Simulation summary

Q: What does r2SCAN meta-GGA give for Pt3Ge2 in Cmcm?
A: The elastic shear modulus is 54 GPa and the modulus of elasticity in tension is 149 GPa.

Task: estimate the r2SCAN meta-GGA result for TiNi5Al2 in Cmmm.
Answer: elastic shear modulus 62 GPa and modulus of elasticity in tension 168 GPa

Q: What does DFT (PBEsol) give for W2TiC in P4/nmm?
A: The elastic shear modulus is 127 GPa and the modulus of elasticity in tension is 331 GPa.

Q: What does r2SCAN meta-GGA give for V5B6 in Cmmm?
A: The elastic shear modulus is 253 GPa and the modulus of elasticity in tension is 589 GPa.

Q: What does r2SCAN meta-GGA give for Y2O4 in P21/c?
A: The elastic shear modulus is 64 GPa and the modulus of elasticity in tension is 169 GPa.

Task: estimate the DFT (PBEsol) result for Hf5Si3N in P63/mcm.
Answer: elastic shear modulus 121 GPa and modulus of elasticity in tension 295 GPa

Task: estimate the r2SCAN meta-GGA result for Sc2YB6 in P6/mmm.
Answer: elastic shear modulus 187 GPa and modulus of elasticity in tension 420 GPa

Task: estimate the r2SCAN meta-GGA result for NiSi2 in Fm-3m.
Answer: elastic shear modulus 58 GPa and modulus of elasticity in tension 156 GPa

Task: estimate the r2SCAN meta-GGA result for Zr4Hf5 in P63/mcm.
Answer: elastic shear modulus 61 GPa and modulus of elasticity in tension 154 GPa

Task: estimate the r2SCAN meta-GGA result for VInO4-I.
Answer: elastic shear modulus 41 GPa and modulus of elasticity in tension 113 GPa

Task: estimate the r2SCAN meta-GGA result for V2SiO4 in Pmma.
Answer: elastic shear modulus 97 GPa and modulus of elasticity in tension 248 GPa

Task: estimate the r2SCAN+U result for Cr7Zn2Se3S6 in P-31m.
Answer: elastic shear modulus 44 GPa and modulus of elasticity in tension 113 GPa